Within transition-state theory on optB88-vdW//r²SCAN+rVV10, the reaction C4H12NSi* → CH3* + C3H9NSi* at a full inhibitor layer of bis(dimethylamino)dimethylsilane (bound by SiMe2(NMe2)2 → SiC4H12N* + C2H6N*; 1.1 per nm²) on clean TiN(100) (1.78 nm² cell) (remark: r2SCAN+rVV10 missed its lab check on layers' densities and losses; with estimated vibrations) is found to have an Arrhenius Ea,fwd at 250 °C of 1.73 eV, a log10 of the forward reaction rate constant in s⁻¹, T = 250 °C of -3.6 and a log10 of the forward turnover frequency in s⁻¹ at 250 °C, neglecting the reverse reaction of -3.6.
Within transition-state theory on r²SCAN+rVV10, the reaction C4H9S* → C4H8 + SH* at a full inhibitor layer of butanethiol (bound by BuSH → C4H9S* + ½ H2; 5.4 per nm²) on clean Pt(111) (1.67 nm² cell) (remark: this method missed its lab check on layers' densities and losses; a higher saddle may lie on the way; the reference surface relaxed to a lower form; with estimated vibrations) is found to have an Arrhenius Ea,fwd at 250 °C of 1.65 eV, a decadic logarithm of the prefactor k0 (in s⁻¹) for the forward step at 250 °C of 12.9 and a log10 of the forward reaction rate constant in s⁻¹, T = 250 °C of -3.0.
Within transition-state theory on rev-vdW-DF2//r²SCAN+rVV10, the reaction C4H11O3Si* + H* → Si(nBu)(OH)3 at a full inhibitor layer of butyltrihydroxysilane (bound by Si(nBu)(OH)3 + OH* → SiC4H11O3* + H2O; 4.2 per nm²) on a-HfO2 (6.7 OH/nm²) (1.19 nm² cell) (remark: r2SCAN+rVV10 missed its lab check on layers' densities and losses; one patch of a glass that a learned potential made; the reference surface relaxed to a lower form) is found to have an Arrhenius Ea,fwd at 250 °C of 0.66 eV, a log10 of the forward reaction rate constant in s⁻¹, T = 250 °C of 6.9, a log10(k_rev/s⁻¹) at 250 °C of 8.9, a −kB d ln k_des/d(1/T) of the gaseous product at 250 °C of 1.84 eV and a log10 of the desorption rate constant of the gaseous product in s⁻¹ at 250 °C of 3.7.
Within transition-state theory on r²SCAN+rVV10, the reaction C4H7O* → C3H7* + CO* at a full inhibitor layer of butanal (bound by butanal → C4H7O* + ½ H2; 6.1 per nm²) on bare Co(0001) (1.47 nm² cell) (remark: this method missed its lab check on layers' densities and losses; with estimated vibrations) is found to have an Arrhenius Ea,fwd at 250 °C of 1.17 eV, a decadic logarithm of the prefactor k0 (in s⁻¹) for the forward step at 250 °C of 13.5, a log10 of the forward reaction rate constant in s⁻¹, T = 250 °C of 2.2 and a log10 of the forward turnover frequency in s⁻¹ at 250 °C, neglecting the reverse reaction of 2.2.
The reaction C3H7O* → C3H7* + O* at a full inhibitor layer of isopropanol (bound by iPrOH → C3H7O* + ½ H2; 4.0 per nm²) on bare W(110) (1.48 nm² cell) was studied in transition-state theory on rev-vdW-DF2//r²SCAN+rVV10 (remark: r2SCAN+rVV10 missed its lab check on layers' densities and losses; a higher saddle may lie on the way; an unconfirmed saddle; an upper limit; its electronic state is in doubt; with estimated vibrations), where its Arrhenius Ea,fwd at 250 °C equals 0.69 eV, its log10 of the forward reaction rate constant in s⁻¹, T = 250 °C equals 6.9 and its log10 of the forward turnover frequency in s⁻¹ at 250 °C, neglecting the reverse reaction equals 6.9.
The reaction C6H6N* + H* → aniline at a full inhibitor layer of aniline (bound by aniline + OH* → C6H6N* + H2O; 4.9 per nm²) on hydroxylated wurtzite ZnO(0001), with 5.6 bridging OH per nm² (1.44 nm² cell) was studied in transition-state theory on rev-vdW-DF2//r²SCAN+rVV10 (remark: r2SCAN+rVV10 missed its lab check on layers' densities and losses; the initial surface has a lower form; the polar slab has an unscreened field), where its Arrhenius Ea,fwd at 250 °C equals 1.54 eV and its log10 of the forward reaction rate constant in s⁻¹, T = 250 °C equals -1.9.
Within transition-state theory on optB88-vdW//r²SCAN+rVV10, the reaction C5H9O2* → C4H9* + CO2 at a full inhibitor layer of pivalic acid (bound by tBuCOOH → C5H9O2* + ½ H2; 3.4 per nm²) on clean Cu(111) (1.48 nm² cell) (remark: r2SCAN+rVV10 missed its lab check on layers' densities and losses; with estimated vibrations) is found to have an Arrhenius Ea,fwd at 250 °C of 2.76 eV and a log10 of the forward reaction rate constant in s⁻¹, T = 250 °C of -13.5.
Within transition-state theory on HSE06-D3(BJ)//r²SCAN+rVV10, the reaction BuPO3H2* → BuPO3H2 at a full inhibitor layer of butylphosphonic acid (bound by BuPO3H2 + OH* → PC4H10O3* + H2O; 3.4 per nm²) on amorphous MoO3 with 4.1 OH per nm² (a model of molybdenum's native oxide) (1.46 nm² cell) (remark: r2SCAN+rVV10 missed its lab check on layers' densities and losses; from a constrained structure, not a true saddle; one patch of a glass that a learned potential made; with estimated vibrations) is found to have an Arrhenius Ea,fwd at 250 °C of 1.16 eV and a log10 of the forward reaction rate constant in s⁻¹, T = 250 °C of 2.3.